Simulation summary

Q: What does DD-PBE0 on HSE06 geometries give for the Mg-H pair (Mg_Al–H_i) in alpha-Al2O3 (charge -1, spin 1/2, about C3 symmetry, nucleus: H with 1 Mg at 1.90 Å, 1 Al at 1.91 Å and 6 O at 2.03 to 2.10 Å, part of the defect and with the most spin) (remark: this charge is never the stable one)?
A: The isotropic ¹H HFCC a_iso is 1451 MHz, the electron–nuclear dipolar coupling A_dip of ¹H (A∥ = A_iso + 2A_dip) is 7.84 MHz and the Voronoi atomic spin population ρ is 0.683 electrons.

Q: What does HSE06 give for a H interstitial defect in 4H-SiC (4H polytype, charge 0, spin 1/2, about C3v symmetry, nucleus: H with 3 Si at 1.94 Å and 3 C at 2.09 to 2.10 Å, part of the defect and with the most spin) (remark: this charge is never the stable one)?
A: The isotropic ¹H HFCC a_iso is 1054 MHz, the electron–nuclear dipolar coupling A_dip of ¹H (A∥ = A_iso + 2A_dip) is 0.08 MHz, the Voronoi atomic spin population ρ is 0.482 electrons, the net s-electron spin within the atom's projector augmented-wave sphere is 0.275 electrons and the p-projected spin magnetization within the atom's PAW sphere is 0.002 electrons.

Q: What does HSE06 give for the B-H pair (B_Si–H_i) in alpha-quartz SiO2 (P3221, trigonal) (charge -1, spin 1/2, about C1 symmetry, nucleus: H with 6 O at 2.21 to 2.49 Å and 2 Si at 2.37 to 2.47 Å, part of the defect and with the most spin) (remark: this charge is never the stable one)?
A: The isotropic ¹H HFCC a_iso is 1426 MHz, the electron–nuclear dipolar coupling A_dip of ¹H (A∥ = A_iso + 2A_dip) is 3.27 MHz, the Voronoi atomic spin population ρ is 0.816 electrons, the net s-electron spin within the atom's projector augmented-wave sphere is 0.380 electrons and the p-projected spin magnetization within the atom's PAW sphere is 0.001 electrons.